With RPBE//r2SCAN+rVV10, we obtain for the etch step CF4(g) → CF3 (on 3 Ni) + F (on 2 Ni) (CF4 breaking its C-F bond) on (100)-oriented nickel with a clean surface (cell area 0.96 nm²) (remark: not checked against measurements) an activation barrier (from the adsorbed state) of 1.64 eV, a transition-state energy (relative to the separated reactants) of 1.80 eV, a reverse barrier of 1.50 eV and an overall barrier (largest rise from any state to a later one) of 1.80 eV.
Calculations on the reaction P-O + HBr → P-Br + H-O of one molecule with one P-O bond in phosphosilicate glass (PSG) with P:Si = 1:8 (Si32P4O74 model) (one selected 1.58 Å bond with a low TS and a low product, the attacked P bonded to 4 O, the leaving O bonded to 1 P and 1 Si at 143° to the bond) with PBE0-D3(BJ) on r2SCAN+rVV10 geometries (remark: the same calculation in r2SCAN+rVV10 missed its lab check on reaction energies; the glass is a bond-switching model) yield a reaction energy (from the free gas and the empty glass, negative if favourable) of -0.15 eV.
With binary-encounter-Bethe (BEB) theory on G0W0 levels//ωB97X-D3(BJ), we obtain for gaseous Ru(CO)4 (name: tetracarbonylruthenium) (remark: not checked against measurements) a total electron-impact ionization cross section at 10 eV of 0.602 Å², a total electron-impact ionization cross section at 12 eV of 1.54 Å², a total electron-impact ionization cross section at 15 eV of 2.82 Å², a total electron-impact ionization cross section at 20 eV of 5.99 Å², a total electron-impact ionization cross section at 30 eV of 11.5 Å² and a total electron-impact ionization cross section at 50 eV of 16.4 Å².
Calculations on the band of the O-H stretch of hydrogen-bonded OH bonded to two Hf (the lower in wavenumber of 2 such; one mode per cell) at the reacting site after the step N-H* + MoO2Cl2 → N-MoO2Cl* + HCl on amine-functionalized monoclinic HfO2(001) (3.8 bridging NH2 per nm², 3.8 bridging OH per nm²) (simulation cell of 1.1 nm²) with r2SCAN+rVV10 (remark: not checked against measurements; the product may have lower forms) yield an infrared intensity (per cell, field normal to the surface) of 1.6 km/mol.
Calculations on the N–vacancy pair (V_Ge–N_Ge) in diamond-cubic germanium (at the measured lattice, charge -2, spin 1/2, about Cs symmetry, nucleus: Ge with 4 Ge at 2.45 to 2.47 Å, 4.32 Å from the atom with the most spin, mean of 2 alike) with HSE06 (remark: probably depends on the cell's size; sensitive to the k-mesh; the isotropic part lacks core polarization) yield an isotropic ⁷³Ge hyperfine coupling a of -4.59 MHz and an axial ⁷³Ge hyperfine coupling b (A∥ = a + 2b) of -0.99 MHz.
Calculations on a Ce substitutional on Ga in hexagonal gallium nitride (defect charge +1, conc. 1E20 cm-3, w/o free-carrier scattering, directional avg.) with PBEsol (partly with r2SCAN force constants) + T-matrix and Boltzmann transport (remark: the same calculation in r2SCAN missed its lab check on dopants that give free carriers; the defect's scattering is probably a little low) yield a reduction of the lattice thermal conductivity at 300 K of 63 % and an added thermal resistivity at 300 K of 7.6 m K/kW.
Calculations on Pt on Mg's site in MgO in Fm-3m (charge +1, spin 1/2, about D4h symmetry, nucleus: Pt with 6 O at 2.06 to 2.26 Å, part of the defect and with the most spin) with PBEsol on HSE06 geometries yield a net spin on the atom (in its Voronoi cell) of 0.559 electrons.
Calculations on an Ir substitutional on Ge in argutite (germanium dioxide) (overall spin moment 2 μB when the defect charge is +1, 1 μB when it is 0) with DD-r2SCAN yield a transition level above valence band (+1/0) of 1.93 eV and a transition level below conduction band (+1/0) of 3.07 eV.
With r²SCAN, we obtain for a Zn atom (bonded to 4 O; 2.92 Å from the defect) at an O vacancy (charge 0; the missing O was bonded to 2 In and 2 Zn; nearest metals In at 1.5 Å, Zn at 1.9 Å, Zn at 2.4 Å, In at 2.5 Å and Zn at 2.9 Å) in non-crystalline In-Zn oxide of metal composition In:Zn = 1:2 (remark: not checked against measurements; a learned potential made the glass; includes a lasting rearrangement of the glass; with the core hole its sign may differ) an initial-state Zn 1s binding-energy shift (relative to its element's mean in the defect-free film) of -0.09 eV and an initial-state Zn 1s binding-energy shift (relative to the same atom without the defect) of 0.17 eV.
Calculations on wurtzite GaN with Li on 16.7% of the cation sites and Ta on 16.7% of the cation sites (stress-free, one quasi-random Ga32Li8Ta8N48 cell, single domain) with PBEsol (remark: not checked against measurements; the gap is narrow, which makes responses unsure) yield a piezoelectric constant e31 of -0.39 C/m², a piezoelectric constant e15 of -0.22 C/m² and a piezoelectric constant e31,f of a clamped film of -0.88 C/m².
With ωB97M-V//ωB97X-D3(BJ), we obtain for the protolysis of CpRh(CO)2 by PH3 in the gas phase, giving Rh(PH2)(CO)2 and cyclopentadiene a Eckart tunneling factor at the highest transition state (100 °C) of 1, a Eckart tunneling factor at the highest transition state (200 °C) of 1, a Eckart tunneling factor at the highest transition state (300 °C) of 1 and a Eckart tunneling factor at the highest transition state (400 °C) of 1.
With HSE06, we obtain for an oxygen vacancy near the a-SiO2/β-Ga2O3(-201) interface (3.8 Å into the β-Ga2O3 layer from interface 2, site with 3 gallium neighbours) (remark: one site in one model; a metastable level; this method missed its lab check; includes rebonding) a vertical level above valence band of β-Ga2O3 (charge +1 to 0) of 3.73 eV, a relaxation energy after the vertical transition (charge +1 to 0) of 1.42 eV, a vertical level above valence band of β-Ga2O3 (charge 0 to +1) of 0.99 eV, a relaxation energy after the vertical transition (charge 0 to +1) of 1.32 eV and a mass-weighted displacement ΔQ between the charge states (+1/0) of 3.8 amu^½ Å.
With r2SCAN with semicore states, we obtain for an O atom (bonded to 4 Zn at 1.93 to 1.99 Å) in non-crystalline Ga-Zn oxide of metal composition Ga:Zn = 1:5 (pristine structure from quench run 4) (remark: such values missed their lab check; a learned potential made the glass) a quadrupole coupling C_Q of ¹⁷O of 1.16 MHz.
With rev-vdW-DF2, we obtain for NO adsorbed on Ru(0001) precovered with trimethylenemethane at 2.9 per nm² (1.02 nm² cell, tmm: trimethylenemethane) a net Bader charge on the adsorbate of -0.80 e, a work function change on adsorption of 0.32 eV and a highest harmonic wavenumber of the adsorbate of 1299 cm-1.
Calculations on the band of the antisymmetric deformation of SiH3 bonded to Si (2 modes per cell) at the reacting site after the step Si2H6(g) → Si2H5* + H* (at two bonded surface atoms (bare Si and bare Ge)) on otherwise H-covered Si(110) (1.3 nm² cell) with r2SCAN+rVV10 (remark: not checked against measurements; the product may have lower forms) yield an infrared intensity (per cell, field normal to the surface) of 52 km/mol.
Calculations on Pca2₁ Hf0.5Zr0.5O2 with 6.25% Sr on cation sites, compensated by vacancies on 3.12% of O sites ((111) film, +2% biaxial strain, one Hf15Zr15Sr2O62 SQS) with PBEsol (remark: not checked against measurements) yield a lattice constant a of 5.254 Å, a lattice constant b of 5.086 Å and a lattice constant c of 5.148 Å.